Simulation summary

DFT (r2SCAN) gives YNiRhIn (F-43m, cubic) a mean Bader charge on yttrium atoms of 1.62 e, a mean Bader charge on nickel atoms of -0.58 e, a mean Bader charge on rhodium atoms of -1.19 e and a mean Bader charge on indium atoms of 0.15 e.

DFT (r2SCAN) gives YMgSi2 (I41/amd, tetragonal) a volume-normalized absorption cross section of a small nanosphere in water (400–700 nm) of 13 μm²/μm³ and a volume-normalized absorption cross section of a small nanosphere in water (700–1350 nm) of 5.3 μm²/μm³.

DFT (r2SCAN) predicts that Sr5InSi2 (I4/mcm, tetragonal) has an electric field gradient V_zz at In of -12.2 ×10²¹ V/m², an EFG asymmetry parameter η at the In site of 0.00, a modulus of the indium nuclear quadrupole coupling e²Qq/h of 229 MHz, a highest NQR transition frequency for In of 38.1 MHz, an electric field gradient V_zz at Si of 2.75 ×10²¹ V/m² and an EFG asymmetry parameter η at the Si site of 0.57.

DFT (r2SCAN) gives Y2Zn2Si3 (Cmcm) an enthalpy of formation of -0.54 eV atom⁻¹.

r2SCAN+rVV10 predicts that C22H24O16Pr2 (P-1, triclinic) has a mean Bader charge on praseodymium atoms of 2.36 e, a mean Bader charge on hydrogen atoms of 0.25 e, a mean Bader charge on carbon atoms of 0.45 e and a mean Bader charge on oxygen atoms of -1.29 e.

r2SCAN+U+rVV10 gives PbCoBr4 (Cmcm, orthorhombic) a mean Bader charge on lead atoms of 1.23 e, a mean Bader charge on cobalt atoms of 1.11 e and a mean Bader charge on bromine atoms of -0.58 e.

DFT (r2SCAN) gives LaAuGa3 (I4mm, tetragonal) a bulk modulus of 89 GPa.

DFT (r2SCAN) predicts that Au2Al (Cmc21, orthorhombic) has a mean Bader charge on gold atoms of -0.97 e and a mean Bader charge on aluminum atoms of 1.94 e.

DFT (r2SCAN) predicts that Pd4CuIn3 (P4/mmm, tetragonal) has an elastic stiffness constant C11 of 155 GPa, an elastic stiffness constant C12 of 140 GPa, an elastic stiffness constant C13 of 129 GPa, an elastic stiffness constant C33 of 177 GPa, an elastic stiffness constant C44 of 62.4 GPa and an elastic stiffness constant C66 of 69.4 GPa.

DFT (r2SCAN) predicts that TiV4Mo5 (P4/mmm) has a shear modulus μ of 43.5 GPa, an E of 122 GPa, a Poisson's ratio σ of 0.41, a ρ of 8.35 g cm⁻³, a bulk modulus −V(∂P/∂V) of 221 GPa and a universal anisotropy index A^U of 2.4.

r2SCAN+rVV10 gives CsAg2P2Se6 (P-1, triclinic) a ρλ product along the least favorable axis of 191 ×10⁻¹⁶ Ω m².

hybrid DFT (HSE06) gives SrSbS2F (P-1) a calculated electronic band gap of 2.06 eV.